Compound & Symmetry & Case & Theory & Remark & Result \\
\hline
Sc₃Pd₂(100) & P4/mbm & 3.6 Å slab & BLYP & - & density of states within about 0.2 eV of the Fermi energy 1.250 states/eV per atom \\
Hf₃Ru₂Pd & P4/mmm & - & rev-vdW-DF2 & - & density of states within about 0.2 eV of the Fermi energy 0.591 states/eV per atom \\
LiTiFePt(110) & F4̄3m & 8.3 Å slab & r²SCAN+rVV10 & doubtful & density of states within about 0.2 eV of the Fermi energy 0.595 states/eV per atom; spin polarization ratio near the Fermi energy -42.89 %; maximum spin magnetic moment on a single atom 2.991 μB \\
SrMgZnGa₂ & I4̄m2 & - & r2SCAN & - & density of states within about 0.2 eV of the Fermi energy 0.376 states/eV per atom \\
PdZn₃ & Pm3̄m & - & OFR2 & - & density of states within about 0.2 eV of the Fermi energy 0.284 states/eV per atom; avg. Fermi velocity vF 11.78 10⁵ m/s \\
Ta₂AuAl(110) & P4mm & 6.0 Å slab & r²SCAN+SOC & doubtful & density of states within about 0.2 eV of the Fermi energy 0.623 states/eV per atom \\
ScFe₆Ge₄(0001) & R3̄m & 19.6 Å slab & vdW-DF2 & not the ground state & density of states within about 0.2 eV of the Fermi energy 1.024 states/eV per atom; spin polarization ratio near the Fermi energy -24.34 %; maximum spin magnetic moment on a single atom 2.082 μB \\
RuNi4Al5 & C2/m & (100) surface, 17.8 Å film & r²SCAN+rVV10 & - & density of states within about 0.2 eV of the Fermi energy 0.414 states/eV per atom \\
BaPd₂Sb₂ & - & (100) surface slab, ≈7 Å thick, Pd → Ni substitution at the outermost Pd sites & optB88-vdW & - & density of states within about 0.2 eV of the Fermi energy 0.845 states/eV per atom \\
NbRhSb & F-43m & (110) surface, 10.9 Å film & HSE06 & - & density of states within about 0.2 eV of the Fermi energy 0.275 states/eV per atom; spin polarization ratio near the Fermi energy 84.78 %; maximum spin magnetic moment on a single atom 0.573 μB \\
Mg₄In₃Ga(110) & P4/mmm & 6.8 Å slab & LDA & - & density of states within about 0.2 eV of the Fermi energy 0.504 states/eV per atom \\
TiV₂(110) & I4/mmm & 8.6 Å slab & HSEsol & - & density of states within about 0.2 eV of the Fermi energy 0.983 states/eV per atom \\
CrAl4 & - & (101) film, about 12 Å thick ({215} on the underlying tetragonal axes), with Au for the outermost Al & rMS-RPBEl & - & density of states within about 0.2 eV of the Fermi energy 0.470 states/eV per atom; spin polarization ratio near the Fermi energy -14.53 %; maximum spin magnetic moment on a single atom 3.387 μB \\
SrAgBi & R-3m & - & BLYP & - & density of states within about 0.2 eV of the Fermi energy 0.186 states/eV per atom \\
Sc₃AgIn₂(110) & P4/mmm & 7.1 Å slab & r2SCAN & doubtful & density of states within about 0.2 eV of the Fermi energy 0.831 states/eV per atom \\
TiNbMnRu(110) & F4̄3m & 6.5 Å slab & r2SCAN & doubtful & density of states within about 0.2 eV of the Fermi energy 0.788 states/eV per atom; spin polarization ratio near the Fermi energy -26.51 %; maximum spin magnetic moment on a single atom 3.619 μB \\
Pt8Ag & P-31m & - & rVV10 & - & density of states within about 0.2 eV of the Fermi energy 1.477 states/eV per atom \\
PtCu₂(101̄0) & P3̄m1 & 6.9 Å slab & HSE06 & - & density of states within about 0.2 eV of the Fermi energy 0.337 states/eV per atom \\
Zr₃Ta₂C₅(100) & C2/m & 4.7 Å slab & TM & - & density of states within about 0.2 eV of the Fermi energy 0.919 states/eV per atom \\
Sr₂AgAl & P2₁/m & - & r²SCAN+SOC & - & density of states within about 0.2 eV of the Fermi energy 0.611 states/eV per atom \\
Zr₂Zn₃(001) & Cmcm & 4.2 Å slab & LDA & - & density of states within about 0.2 eV of the Fermi energy 1.021 states/eV per atom \\
HfFeIrGa(110) & F4̄3m & 4.3 Å slab & r²SCAN+SOC & - & density of states within about 0.2 eV of the Fermi energy 0.720 states/eV per atom; maximum spin magnetic moment on a single atom 2.539 μB; magnitude of the largest atomic orbital magnetic moment 0.060 μB \\
RuRh₃Co₂(112̄0) & P3m1 & 6.6 Å slab & PBEsol & - & density of states within about 0.2 eV of the Fermi energy 1.553 states/eV per atom; spin polarization ratio near the Fermi energy -13.30 %; maximum spin magnetic moment on a single atom 1.948 μB \\
LaRhGa₃ & I4mm & - & SCAN+rVV10 & - & density of states within about 0.2 eV of the Fermi energy 0.563 states/eV per atom \\